bare Ru(0001) versus methylated amorphous SiO2 (a model of SiOCH), with 2.8 Si-CH3 and 1.4 OH per nm², initial uptake of bis(2,4-dimethylpentadienyl)ruthenium after the inhibitor acetylacetone (enol) (100 Pa; a layer with a one-molecule gap in each cell wherever it stays), precursor at 10 Pa
functional: transition-state theory on rev-vdW-DF2//r2SCAN+rVV10 (no better than guessing on published processes)
remark: this method missed its lab check on sticking probabilities; first steps on ideal surfaces, not a film's selectivity; one patch of a glass that a learned potential made; the slab may have a lower form; this approach missed its lab check on selectivity; uptake on Ru(0001) may be too high; uptake on SiOCH may be too low
log10 of the uptake rate ratio of Ru(0001) to SiOCH at 150 °C: 8.2
log10 of the uptake rate ratio of Ru(0001) to SiOCH at 250 °C: 6.2
log10 of the uptake rate ratio of Ru(0001) to SiOCH at 350 °C: 4.9